Calculated properties

According to r2SCAN, Ca2Mg3Au9 [C222, orthorhombic] has a surface energy of the most stable facet and termination of 0.76 J/m^2 and a work function Φ for the most stable facet and termination of 4.49 eV. According to r2SCAN, Cu9Al [Pmma, orthorhombic] (element: Al) has a surface energy of the most stable facet and termination of 1.51 J/m^2 and a work function Φ for the most stable facet and termination of 4.50 eV. At the r2SCAN+rVV10 level, SrTh3RuS3 [Pm-3m] shows a surface energy of the most stable facet and termination of 0.72 J/m^2 and a work function Φ for the most stable facet and termination of 2.39 eV. At the r2SCAN level, Tc8NiPd [Amm2] (element: Pd) shows a surface energy of the most stable facet and termination of 2.05 J/m^2, a work function Φ for the most stable facet and termination of 4.23 eV and a top-view Pd coverage of the most stable facet of 74 %. At the r2SCAN level, Ca16Pt7 [Fm-3m, cubic] (element: Pt) shows a surface energy of the most stable facet and termination of 0.52 J/m^2, a work function Φ for the most stable facet and termination of 2.72 eV and a top-view Pt coverage of the most stable facet of 23 %. At the r2SCAN level, BaPd2Sn [Pmmn, orthorhombic] shows a surface energy of the most stable facet and termination of 0.47 J/m^2 and a work function Φ for the most stable facet and termination of 1.84 eV. At the r2SCAN level, Y3Hf2N5 [C2/m] shows a surface energy of the most stable facet and termination of 1.36 J/m^2 and a work function Φ for the most stable facet and termination of 1.57 eV. At the r2SCAN+rVV10 level, CaHf2N3 [P6_3/mmc, hexagonal] shows a surface energy of the most stable facet and termination of 1.79 J/m^2 and a work function Φ for the most stable facet and termination of 3.50 eV. According to r2SCAN, IrSi64 [R-3m, rhombohedral] has a surface energy of the most stable facet and termination of 1.18 J/m^2 and a work function Φ for the most stable facet and termination of 4.40 eV. According to r2SCAN, Ba5PtAuAl18 [P4/nmm] has a surface energy of the most stable facet and termination of 0.53 J/m^2 and a work function Φ for the most stable facet and termination of 1.67 eV. According to r2SCAN+rVV10, CsTa3Te3 [P2_1/m, monoclinic] has a surface energy of the most stable facet and termination of 0.25 J/m^2. According to r2SCAN, La2GaN2 [P21/m] has a surface energy of the most stable facet and termination of 0.62 J/m^2 and a work function Φ for the most stable facet and termination of 2.28 eV.